1. SiO2(101) (α-cristobalite, 4.9 single silanols/nm²), band of the antisymmetric C-H stretch of CH3 bonded to Al (4 modes per cell) at the reacting site after the step O-SiMe3* + AlMe3 → O-AlMe2* + SiMe4 (earlier: SiMe3(NMe2) binds at O-H and loses NMe2 as HNMe2), cell covering 1.6 square nanometres: rev-vdW-DF2 (remark: such values missed their lab check in r2SCAN+rVV10; the product may have lower forms) harmonic wavenumber (intensity-weighted mean) 2979 cm-1